DFT results

r2SCAN shifted to the HSE06 gap gives CoSbS in Pbca a long-wavelength limit of the optical refractive index n_∞ of 4.14, a high-frequency relative permittivity of 17.1, an index of refraction at 589 nm of 5.60, a long-wavelength Δn of 0.052, a birefringence at a wavelength of 589 nm of 0.746 and a threshold energy for direct absorption of 1 per micrometer of 1.56 eV.
r2SCAN + spin-orbit coupling predicts that (C4H6O2N2)(C2H2O4)·2H2O in P-1, no. 2 has a valence-band spin splitting Δ_v of 0.00 meV, a linear-in-k valence-band spin-splitting parameter of 0.00 eV Å, a conduction-band spin splitting of 0.00 meV and a linear spin-splitting coefficient of the conduction band of 0.00 eV Å.
r²SCAN gives Y3NiRu2 in P4/mmm a B_0 of 108 GPa.
r2SCAN+rVV10 predicts that C6H22CuN4O8 in P-1, no. 2 has a number of 2p electrons per nitrogen atom in filled states of 4.1, a centroid of the occupied N 2p PDOS (E_VBM = 0) of -6.17 eV, a number of 1s electrons per hydrogen atom in filled states of 0.5, a centroid of the occupied H 1s PDOS (E_VBM = 0) of -7.12 eV, a number of 3d electrons per copper atom in filled states of 9.3 and a centroid of the occupied Cu 3d PDOS (E_VBM = 0) of -2.20 eV.